First-principles data

1. methylated a-SiO<sub>2</sub> slab modeling SiOCH, bearing 2.8 Si-CH<sub>3</sub> groups and 1.4 OH groups per nm², reaction OH* + PhCOOH → C7H5O2* + H2O (PhCOOH = benzoic acid), A = 1.45 nm², P = 10 Pa: transition-state theory on rev-vdW-DF2//r2SCAN+rVV10 (remark: not checked against measurements; one patch of a glass that a learned potential made; the slab may have a lower form) E<sub>A</sub> (Arrhenius) for volatile product desorption at 250 °C 0.35 eV, log10 k<sub>des</sub> (k<sub>des</sub> in s⁻¹) for the gaseous product at 250 °C 11.2
2. amorphous Si<sub>3</sub>N<sub>4</sub> surface with 4.3 F atoms and 4.3 NH groups per nm², reaction Ru(tmm)(CO)3 → Ru(tmm)(CO)2* + CO (Ru(tmm)(CO)3 = tricarbonyl(trimethylenemethane)ruthenium), A = 1.16 nm², P = 10 Pa: transition-state theory on HSE06-D3(BJ)//r2SCAN+rVV10 (remark: not checked against measurements; its edge-sharing tetrahedra may be unusually reactive; one patch of a glass that a learned potential made; the slab has a lower form; with estimated vibrations) E<sub>A</sub> (Arrhenius) for volatile product desorption at 250 °C 0.17 eV, log10 k<sub>des</sub> (k<sub>des</sub> in s⁻¹) for the gaseous product at 250 °C 11.6
3. a-HfO<sub>2</sub> with an OH site density of 6.7 sites/nm², reaction O-H* + SiPh(OMe)3 → O-SiPh(OMe)2* + MeOH (SiPh(OMe)3 = trimethoxy(phenyl)silane), A = 1.19 nm², P = 10 Pa: transition-state theory on optB88-vdW//r2SCAN+rVV10 (remark: not checked against measurements; one patch of a glass that a learned potential made) E<sub>A</sub> (Arrhenius) for volatile product desorption at 250 °C 0.56 eV, log10 k<sub>des</sub> (k<sub>des</sub> in s⁻¹) for the gaseous product at 250 °C 11.1
4. a-Al<sub>2</sub>O<sub>3</sub> with an OH site density of 7.2 sites/nm², reaction O-H* + WF6 → O-WF5* + HF, A = 1.11 nm², P = 10 Pa: transition-state theory on optB88-vdW//r2SCAN+rVV10 (remark: not checked against measurements; one patch of a glass that a learned potential made; other bonds change too; the slab has a lower form) E<sub>A</sub> (Arrhenius) for volatile product desorption at 250 °C 0.66 eV, log10 k<sub>des</sub> (k<sub>des</sub> in s⁻¹) for the gaseous product at 250 °C 9.5